monoclinic ScYSi2O7 (space group #5), in the ScInSi2O7 lattice by PBE (remark: without LO-TO splitting) → top zone-centre optical mode 1044 cm-1
trigonal TiSnS2Se2 (space group #156) by LAK (remark: doubtful: it includes the strain energy of another functional's geometry) → formation enthalpy -0.84 eV atom⁻¹
tetragonal Th3Al2 (space group #127), +3% isotropic strain within the (001) plane by PET-MAD-S 1.6 (machine-learned potential) → softest optical mode frequency at q = 0 (negative if unstable) 45.16 cm-1
chalcopyrite ZnSiAs2 (space group I-42d) by PET-OMat-S (machine-learned potential) (remark: without LO-TO splitting) → top zone-centre optical mode 382 cm-1